Relaxed structures from a DFT study of an O vacancy near the interface of amorphous SiO2 on β-Ga2O3(010)

They can include metastable forms and reference structures, such as a clean host or a free molecule. Learned potentials proposed many of the starting structures, and made any amorphous part.

A periodic cell (Ga128O351Si80), relaxed in HSE06:
559
Lattice="9.5114 11.2917 0 -14.9839 11.2917 0 0 0 24.9266" pbc="T T T"
O -1.515 14.395 0.115
O 1.217 3.088 0.177
O -6.231 16.425 0.346
O -3.488 5.137 0.36
O -5.038 14.031 0.435
O -2.3 2.739 0.455
Ga -5.515 5.1 0.542
Ga -2.467 6.743 0.481
O -4.627 10.503 0.526
O 7.62 10.505 0.536
Ga -8.25 16.401 0.531
Ga -5.217 18.035 0.493
Ga 0.222 4.544 0.606
Ga -2.509 15.835 0.567
Ga -10.857 12.179 0.663
Ga 1.38 12.201 0.684
O -7.638 7.037 0.791
O 4.604 7.037 0.791
O -3.838 8.078 0.78
O -8.236 9.62 0.796
O 3.999 9.617 0.813
O -8.861 12.649 0.819
O 3.383 12.654 0.832
O -9.717 15.467 0.778
O 2.523 15.467 0.792
O -6.587 19.369 0.786
O 1.132 6.1 0.902
O -1.601 17.388 0.893
O 0.526 8.78 0.98
Ga -6.657 10.395 0.991
Ga 5.577 10.396 0.998
Ga -14.391 11.215 1.011
Ga -2.149 11.231 1.017
O -12.756 11.96 1.002
O -0.512 11.966 1.027
O -2.24 20.068 0.972
Ga 2.887 6.419 1.224
Ga 0.156 17.705 1.218
O -1.505 6.818 2.054
O -4.245 18.111 2.058
O -0.71 4.138 2.202
Ga 0.412 7.454 2.222
Ga -9.322 9.551 2.216
Ga 2.91 9.553 2.233
O -2.233 9.805 2.196
O -3.446 15.433 2.166
Ga -2.321 18.739 2.214
O -4.975 21.088 2.19
O 0.014 1.186 2.309
O -5.317 5.903 2.288
O -10.443 10.964 2.327
O -2.726 12.483 2.316
Ga -10.517 15.132 2.301
Ga 1.723 15.131 2.316
O -8.054 17.204 2.277
Ga -2.494 3.429 2.406
Ga -6.576 7.222 2.403
Ga 5.664 7.225 2.404
O -5.906 8.948 2.364
O 6.337 8.949 2.372
O 1.795 10.964 2.365
Ga -7.882 12.849 2.397
Ga 4.36 12.848 2.413
Ga -13.102 13.103 2.417
O -11.204 13.428 2.371
O 1.049 13.424 2.377
O -7.136 14.533 2.374
O 5.107 14.533 2.389
Ga -5.221 14.713 2.386
O 3.172 5.144 2.51
O -9.81 7.73 2.491
O 2.439 7.723 2.509
Ga -3.976 9.095 2.49
O -6.626 11.501 2.507
O 5.624 11.502 2.513
Ga -0.842 13.065 2.481
O 0.434 16.444 2.516
Ga -6.721 20.387 2.494
O -2.988 4.836 3.749
Ga -2.366 6.585 3.705
Ga -1.077 9.939 3.715
Ga -2.45 15.611 3.736
O -5.731 16.131 3.73
Ga -5.1 17.875 3.709
Ga -3.825 21.223 3.703
Ga -1.014 0.91 3.775
O -2.21 2.287 3.84
O 1.529 2.966 3.849
Ga 0.274 4.311 3.783
Ga -5.005 4.58 3.776
O 0.876 6.059 3.843
O 0.031 8.498 3.792
O 3.959 9.648 3.843
O -8.294 9.665 3.834
O -12.698 11.689 3.845
Ga -10.674 11.987 3.844
Ga -3.744 12.194 3.786
O -4.95 13.57 3.824
O -1.203 14.274 3.848
Ga -7.73 15.882 3.755
O -1.865 17.365 3.833
O -2.701 19.803 3.781
O 4.731 6.939 3.931
O -7.52 6.956 3.927
O -3.637 7.903 3.856
Ga -6.467 10.226 3.94
Ga 5.777 10.228 3.947
O -4.423 10.453 3.869
O 7.83 10.461 3.869
O -0.455 11.697 3.896
Ga 1.574 11.984 3.891
O -8.874 12.634 3.914
O 3.388 12.618 3.932
O -9.557 15.301 3.882
O 2.679 15.298 3.899
O -6.364 19.203 3.862
Ga 2.875 6.338 4.011
Ga 0.136 17.641 4.01
O -0.047 1.135 5.343
O -0.639 4.029 5.347
O -5.235 5.718 5.347
O -1.456 6.722 5.296
O -2.047 9.721 5.302
O -2.78 12.391 5.344
Ga -13.195 12.923 5.267
O -7.217 14.501 5.335
O 5.03 14.504 5.346
Ga -5.252 14.746 5.349
O -3.424 15.357 5.279
O -7.959 17.014 5.336
O -4.192 18.039 5.3
O -4.783 21.045 5.302
Ga -2.497 3.47 5.372
Ga -6.472 7.065 5.44
Ga 5.785 7.067 5.44
Ga 0.369 7.323 5.361
O 2.355 7.63 5.416
O -9.904 7.655 5.404
O -5.902 8.853 5.372
O 6.354 8.852 5.372
Ga -3.888 9.113 5.386
Ga -9.285 9.421 5.351
Ga 2.975 9.397 5.363
O -10.52 10.786 5.372
O 1.742 10.752 5.402
Ga -7.851 12.76 5.428
Ga 4.406 12.762 5.446
Ga -0.949 13.005 5.353
O -11.267 13.331 5.387
O 1.029 13.287 5.382
Ga -10.565 15.074 5.41
Ga 1.658 15.055 5.426
Ga -2.371 18.669 5.356
Ga -6.621 20.413 5.39
O 3.145 5.106 5.456
O -6.658 11.37 5.45
O 5.598 11.368 5.457
O 0.418 16.423 5.456
O -2.293 2.204 6.811
Ga 0.508 4.081 6.834
O -3.023 4.737 6.814
Ga -2.454 6.504 6.833
O -3.659 7.896 6.832
O -12.732 11.738 6.834
O -5.006 13.5 6.805
O -1.193 14.176 6.83
Ga -2.407 15.546 6.797
O -5.748 16.03 6.803
Ga -5.203 17.807 6.828
O -6.391 19.204 6.842
Ga -1.066 0.866 6.855
Ga -5.021 4.499 6.861
O 0.918 5.948 6.895
O 0.115 8.454 6.903
O -8.314 9.576 6.909
O 3.955 9.555 6.917
Ga -1.05 9.865 6.853
Ga -6.453 10.127 6.908
Ga 5.804 10.129 6.916
O -4.418 10.403 6.874
O 7.84 10.408 6.87
O -0.439 11.647 6.896
Ga 1.535 11.912 6.926
Ga -10.742 11.953 6.893
Ga -3.783 12.151 6.859
O -8.917 12.525 6.907
O 3.35 12.505 6.928
Ga -7.74 15.798 6.852
O -1.841 17.307 6.882
O -2.63 19.801 6.905
Ga -3.798 21.214 6.867
Ga 2.906 6.285 6.979
O -7.471 6.869 6.963
O 4.786 6.855 6.96
O -9.589 15.228 6.961
O 2.639 15.217 6.976
Ga 0.178 17.577 6.984
Ga 1.685 2.036 8.056
O 0.015 1.038 8.331
Ga -2.49 3.346 8.313
O -0.672 3.977 8.286
Ga -3.916 9.084 8.338
Ga -0.956 12.972 8.291
O -7.237 14.38 8.307
O 5.007 14.382 8.322
Ga -5.232 14.622 8.314
O -3.406 15.249 8.3
O -5.154 5.682 8.383
O -1.502 6.643 8.401
Ga 0.353 7.209 8.428
O -9.916 7.601 8.415
O 2.349 7.587 8.422
O -5.937 8.822 8.389
O 6.333 8.825 8.394
Ga -9.33 9.373 8.444
O -2.058 9.631 8.381
O -10.552 10.763 8.428
O -6.705 11.333 8.411
O 5.559 11.335 8.416
O -2.752 12.275 8.376
O -11.296 13.342 8.394
O -7.874 16.979 8.376
O -4.233 17.929 8.387
Ga -2.389 18.534 8.431
Ga -6.638 20.388 8.355
O -4.785 20.952 8.399
O 3.15 5.078 8.46
Ga -6.43 7.005 8.505
Ga 5.833 7.012 8.498
Ga 2.953 9.351 8.459
O 1.733 10.732 8.483
Ga -7.946 12.675 8.459
Ga 4.312 12.672 8.481
O 1.018 13.278 8.468
O 0.412 16.376 8.465
Ga -10.517 15.095 8.594
Ga 1.705 15.07 8.607
O -2.926 4.566 9.749
O -3.751 7.8 9.75
O -5.658 15.853 9.744
O -2.13 2.099 9.813
O 1.412 2.787 9.773
Ga 0.239 4.196 9.842
Ga -6.485 10.136 9.85
O 7.825 10.385 9.827
O -4.884 13.381 9.815
O -1.307 14.038 9.812
Ga -2.458 15.457 9.84
O -6.46 19.1 9.767
Ga -0.937 0.754 9.896
Ga -4.878 4.36 9.871
O 0.893 5.896 9.927
Ga -2.552 6.391 9.888
Ga -1.081 9.691 9.94
Ga 5.809 10.154 9.86
O -4.445 10.357 9.851
Ga -10.844 12.021 9.894
Ga -3.714 12.023 9.928
Ga -7.607 15.655 9.865
O -1.844 17.172 9.915
Ga -5.27 17.679 9.886
Ga 2.895 6.289 9.971
O -7.469 6.876 9.995
O 4.795 6.878 9.988
O -0.058 8.219 10.013
O -8.349 9.61 9.973
O 3.951 9.6 9.976
O -0.466 11.465 9.969
Ga 1.458 11.974 9.97
O -9.011 12.508 9.962
O 3.277 12.493 10.002
Ga 0.145 17.574 9.978
O -2.817 19.488 10.03
Ga -3.809 20.983 9.969
O -12.672 11.417 10.062
O -9.449 15.411 10.056
O 2.789 15.403 10.066
Ga -13.213 12.918 11.188
O -7.127 14.36 11.194
O 5.131 14.374 11.213
Ga -2.516 3.162 11.297
O 3.5 5.06 11.333
O -9.878 7.536 11.325
O 2.383 7.549 11.319
Ga -4.137 8.753 11.287
Ga -0.977 12.908 11.261
Ga -5.261 14.455 11.294
O 0.752 16.33 11.334
Ga -6.839 20.029 11.324
O -0.664 3.823 11.427
Ga -6.945 5.735 11.359
O -5.013 5.706 11.387
O -2.356 9.573 11.378
O 0.86 13.15 11.407
O -11.382 13.197 11.353
O -3.388 15.091 11.421
Ga -9.67 17.036 11.361
O -7.74 16.992 11.384
O -5.096 20.877 11.396
O -5.954 9.173 11.48
O 6.343 9.195 11.504
O -6.875 11.412 11.469
O 5.412 11.421 11.481
Ga -8.047 12.844 11.525
O 0.074 0.824 11.568
Ga 0.588 7.149 11.639
Ga -9.203 9.194 11.596
Ga 3.07 9.2 11.577
O -2.682 12.095 11.587
Ga 4.238 12.848 11.554
O -2.406 6.186 11.691
O -5.13 17.456 11.689
Ga -2.16 18.434 11.655
O 1.613 10.362 11.82
O -10.643 10.331 11.887
Ga -11.551 14.805 12.182
Ga 0.704 14.788 12.191
O 1.631 3.145 12.51
Si -3.84 6.249 12.471
Si -2.26 10.751 12.487
O -1.102 14.425 12.545
Si -6.562 17.515 12.473
Si -4.995 22.072 12.492
Si -6.703 10.178 12.559
Si 5.563 10.188 12.573
O -0.06 8.483 12.709
O -2.826 19.752 12.73
Si 0.298 4.118 12.767
O 0.603 5.664 12.752
O -4.14 7.777 12.817
Si -2.445 15.398 12.771
O -2.137 16.942 12.754
O -6.856 19.038 12.842
O -2.421 2.308 12.899
O -12.976 11.038 12.915
O -0.716 11.052 12.858
O -5.169 13.597 12.892
O -8.087 9.535 12.978
O 4.169 9.545 12.966
Si -11.739 9.905 13.016
Si 0.532 9.929 12.979
O 3.173 12.846 12.986
O -9.095 12.86 12.968
O -7.162 6.246 13.119
O 5.098 6.256 13.12
O -3.212 10.428 13.703
O -10.397 15.048 13.723
O 1.858 15.036 13.726
O -5.993 21.753 13.675
O -3.748 5.312 13.777
O -5.809 10.665 13.785
O 6.405 10.683 13.832
O -6.471 16.558 13.762
O -0.376 3.462 14.073
O -3.13 14.749 14.074
Si -9.261 13.839 14.187
Si 3.005 13.839 14.195
Si -1.716 2.57 14.305
Si -4.463 13.845 14.3
Si -10.434 16.688 14.321
Si 1.809 16.677 14.323
O 1.032 9.977 14.515
O -11.242 9.946 14.553
Si -4.468 10.873 14.644
O -7.913 14.573 14.578
O 4.355 14.582 14.563
Si 7.768 10.896 14.657
O 3.003 5.543 14.802
O 0.265 16.818 14.81
O -1.454 1.139 15.039
Si -3.954 4.277 14.987
O -4.183 12.411 15.016
Si -6.695 15.546 14.988
O -2.644 3.424 15.305
O -5.397 14.676 15.313
O -9.909 13.1 15.439
O 2.366 13.106 15.455
O -6.724 5.438 15.575
O 1.281 7.489 15.6
O -9.458 16.748 15.576
O -1.461 18.754 15.627
Si -11.029 9.078 15.887
Si 1.229 9.106 15.858
O -4.591 9.929 15.929
O 7.674 9.938 15.937
Si 2.326 6.326 16.066
Si -0.407 17.597 16.079
O -4.313 5.003 16.374
O -5.215 7.416 16.419
O -7.043 16.3 16.362
O -7.936 18.715 16.441
O 5.159 9.238 16.542
O -9.619 9.529 16.528
O 2.638 9.552 16.505
O -7.097 9.235 16.571
Si -5.621 5.89 16.663
O -8.66 7.087 16.748
O 3.583 7.106 16.738
Si -8.348 17.188 16.661
Si -5.531 8.941 16.788
Si 6.722 8.953 16.788
O -12.141 9.441 17.002
O 0.113 9.466 16.971
Si -10.34 13.284 16.969
Si 1.918 13.291 16.979
O 1.639 5.263 17.105
O -11.857 12.753 17.069
O 0.401 12.757 17.066
O -1.087 16.527 17.115
Si -8.454 8.64 17.18
Si 3.8 8.658 17.16
O -10.264 14.842 17.412
O 1.983 14.848 17.42
O -9.382 12.454 17.971
O 2.872 12.465 17.988
O -6.136 5.596 18.172
O -8.862 16.877 18.168
O 0.83 1.853 18.32
O -1.908 13.148 18.301
O -1.693 2.103 18.395
O -5.3 9.115 18.356
O 6.919 9.149 18.359
O -4.432 13.389 18.378
O -3.436 10.932 18.468
O 8.811 10.934 18.496
Si -12.633 12.662 18.48
Si -0.386 12.668 18.471
O -6.979 13.253 18.528
O 5.269 13.284 18.539
Si -12.287 9.652 18.598
Si -0.031 9.662 18.572
Si 1.116 5.458 18.651
Si -9.687 15.609 18.732
Si 2.551 15.62 18.741
O -3.242 16.648 18.739
Si -1.632 16.734 18.651
O -0.492 5.372 18.761
O -8.556 8.619 18.8
O 3.704 8.641 18.781
Si -0.488 1.187 18.935
Si -3.224 12.475 18.914
O 1.624 6.945 18.97
O -1.185 8.645 19.025
O -12.697 11.151 18.986
O -0.456 11.154 18.971
O -1.134 18.226 18.966
O -3.945 19.94 19.038
Si -2.95 2.652 19.238
Si -8.443 13.009 19.17
Si 3.808 13.029 19.184
Si -5.692 13.928 19.222
O -2.812 4.253 19.348
O -5.567 15.531 19.322
O 1.32 9.427 19.424
Si -4.399 9.959 19.355
Si 7.835 9.964 19.369
O -10.942 9.407 19.458
O -11.855 13.604 19.526
O 0.384 13.607 19.525
Si -9.894 8.192 19.615
Si 2.368 8.215 19.601
O -8.869 14.518 19.601
O 3.37 14.534 19.616
O -10.857 16.076 19.733
O 1.374 16.083 19.734
O 1.639 4.425 19.792
O -1.115 15.711 19.802
Si -1.657 5.25 19.877
Si -4.411 16.527 19.852
O -2.397 6.644 20.128
O -5.155 17.919 20.105
Si -2.127 8.213 20.243
O -3.547 8.934 20.232
Si -4.891 19.487 20.242
O -6.314 20.204 20.233
Si 3.015 3.735 20.299
Si 0.267 15.027 20.302
O -5.311 10.825 20.362
O 6.935 10.831 20.387
O -8.531 11.994 20.41
O 3.73 12.013 20.423
O -3.287 12.435 20.549
O -0.553 1.155 20.57
O -5.677 13.392 20.75
O 6.567 13.4 20.764
O -9.583 7.808 21.135
O 2.676 7.848 21.125
Si -4.775 12.124 21.193
Si 7.47 12.134 21.211
O -0.97 4.841 21.303
O -3.721 16.117 21.273
O -1.435 8.626 21.639
O -4.199 19.89 21.64
Si -9.229 11.661 21.838
Si 3.027 11.681 21.848
O -10.741 12.215 21.833
O 1.512 12.222 21.835
O -11.753 14.686 21.865
O 0.488 14.687 21.867
O -9.024 10.094 22.158
O 3.243 10.117 22.177
Si -9.378 8.568 22.538
Si 2.875 8.591 22.538
O -4.881 11.867 22.733
Si -3.865 15.498 22.741
Si -1.12 4.219 22.769
O 7.367 11.885 22.752
Si -11.539 13.295 22.766
Si 0.703 13.296 22.768
O -2.989 14.146 22.837
O -0.227 2.881 22.872
O -5.449 15.137 22.941
O -2.702 3.843 22.959
O -8.431 12.494 22.965
O 3.816 12.523 22.975
O -13.061 12.744 22.986
O -0.818 12.733 22.966
O -8.15 7.732 23.24
O 4.093 7.741 23.239
Si -1.872 8.724 23.173
Si -4.623 20.005 23.175
O -10.71 8.415 23.442
O 1.54 8.44 23.437
O -3.411 9.314 23.368
O -6.159 20.603 23.374
O -1.91 7.273 23.822
Si -1.967 13.396 23.844
O -4.656 18.562 23.836
Si 0.779 2.107 23.875
O -0.845 9.702 23.941
O -3.586 20.989 23.923
O -8.605 17.557 24.05
O -0.826 5.021 24.142
O -5.866 6.252 24.055
O -3.552 16.31 24.1
Si -6.937 7.42 24.227
Si 5.303 7.428 24.228
O -10.894 13.491 24.201
O 1.341 13.496 24.205
O -6.004 8.793 24.282
O 6.231 8.805 24.295
Si -7.957 12.871 24.413
Si 4.288 12.879 24.429
O -7.477 14.445 24.38
O 4.775 14.452 24.402
Si -5.968 15.031 24.439
O -0.14 0.879 24.52
Si -3.225 3.742 24.457
Si -11.541 9.421 24.456
Si 0.716 9.437 24.466
O -10.702 10.758 24.454
O 1.548 10.777 24.476
O -2.877 12.172 24.513
Ga -4.772 12.255 24.46
Ga 7.473 12.257 24.481
Si -4.435 9.105 24.57
Si -7.18 20.4 24.578
O -6.632 11.96 24.775
O 5.609 11.961 24.785
